Computed values

HSE06 gives pseudowollastonite-type strontium metasilicate a computed band gap of 6.40 eV.
r2SCAN gives HfVH4 in P4/mmm a formation energy of -0.41 eV/atom.
r2SCAN gives sodium hexafluorophosphate (NaPF6) in Fm-3m a density of 2.39 g/cm³, an energy above competing phases of 8 meV/atom and a cohesive energy of 4.17 eV/atom. Experiment gives it a density of 2.369 g/cm³ (298 K).
r2SCAN predicts that Y3AlO6 in Cmc21 has a volume of 13.0 Å³/atom.
r2SCAN predicts that TbCr4Al8 in I4/mmm has a volume of 16.2 Å³/atom.
r2SCAN gives Mg2CdSe3(010) surface in Cc an ionization potential of 6.44 eV.
the RPA on a reaction (on r2SCAN's orbitals) gives Mg3Rh5B2 in P4/mbm an energy to give off solid Mg by the RPA of 1.20 eV per Mg atom.
r2SCAN predicts that Sc2GeSb in R-3m has a magnetic moment of 0.00 μB/atom.
r2SCAN gives potassium bismuth disulfide (KBiS2) in R-3m a shear modulus of 26 GPa and a Young's modulus of 64 GPa.
r2SCAN gives TiReSi in P-62m a bulk modulus of 238 GPa.
PBEsol+DMFT at 600 K with a fixed double counting predicts that TiV2O4 in Fd-3m (double counting: fixed, bands: pbesol, kelvin: 600) has a magnetic ions' share of the states at the poorer edge of the gap by DMFT, taken as 0 if there is no gap or a wide band sets it of 12 %.
HSE06 gives Ba3Sr4O7 in Immm a volume of 18.9 Å³/atom.